First-principles data

Crystal	Space group	Case	Theory	Energy relative to the unstrained cell [meV/atom]	Uniaxial stress, positive in tension [GPa]
CoNiSi4	R-3m	+1% strain along [1-100], no Poisson relaxation	GFN1-xTB (tight binding)	0.845	1.766